gas-phase reaction Sc(iPr-amd)3 + H2O → Sc(OH)(iPr-amd)2 + HiPr-amd, iPr-amd: N,N'-diisopropylacetamidinato; ωB97M(2)//ωB97M-V (remark: not checked against measurements; the saddle lies below the separated products; the reactants first form a complex; the barrier from the reactants' complex may be much higher); single-step enthalpy barrier at 298 K from separated reactants -13.0 kJ mol⁻¹
gas-phase abstraction Ru(chd)(CO)3 + OH → Ru(cyclo[CH2CHCHCHCHCH])(CO)3 + H2O, chd: 1,3-cyclohexadiene; PW6B95-D3(BJ)//ωB97X-D3(BJ) (remark: the same calculation in ωB97M-V missed its lab check on activation energies); enthalpic barrier at 298 K from infinitely separated reactants along the doublet reaction path -17.7 kJ mol⁻¹
gas-phase reaction MoCl5 + Si(CH3)(OSiH3)3 → Mo(CH3)Cl4 + SiCl(OSiH3)3, second reactant: a molecular model of a methyl; surface modeled: a low-k organosilicate; r2SCAN-D4//ωB97X-D3(BJ) (remark: not checked against measurements); enthalpic barrier at 298 K from infinitely separated reactants along the doublet reaction path 150.9 kJ mol⁻¹
gas-phase abstraction Ir(EtCp)(cod) + CH3 → Ir(cyclo[CH2CH2CHCHCH2CHCHCH])(EtCp) + CH4, cod: 1,5-cyclooctadiene; ωB97M-V//ωB97X-D3(BJ) (remark: this method missed its lab check on activation energies); enthalpic barrier at 298 K from infinitely separated reactants along the doublet reaction path 35.7 kJ mol⁻¹